DFT results

1. (101) face of α-cristobalite (SiO2) bearing 4.9 single silanols (≡Si–OH) per square nanometre, reaction O-InMe2* + H2Se → O-InMe(SeH)* + CH4 (co-reactant's ligand exchange; following O-H* + InMe3 → O-InMe2* + CH4; the grafted In is bonded to one O and one OH of the surface), 1.63 nm² cell: r2SCAN+rVV10 slab HOMO energy vs. vacuum after reaction (any gas-phase product removed) -6.48 eV, lowest unoccupied eigenvalue of the final-state slab (E_vac = 0, any gas-phase product removed) -1.70 eV, outward dipole of the supercell after the reaction and removal of any gaseous by-product, minus that of the pre-reaction surface -0.03 e Å
2. m-HfO2, Lu_{Hf}-F_{O} pair, charge +1, spin 1/2, on the O site with 3 Hf at a mean 2.08 Å, about C1 symmetry, nucleus: O with 2 Hf at 2.13 to 2.15 Å and 1 Lu at 2.38 Å, with the most spin: DFT-HSE06 Fermi contact hyperfine coupling a_iso of ¹⁷O -46.3 MHz, anisotropic ¹⁷O hyperfine coupling constant b (A∥ = a + 2b) -113 MHz, nuclear quadrupole coupling constant of ¹⁷O -13.5 MHz, η_Q 0.26, Voronoi spin population of the atom 0.752 electrons, PAW-sphere s spin population of the atom 0.011 electrons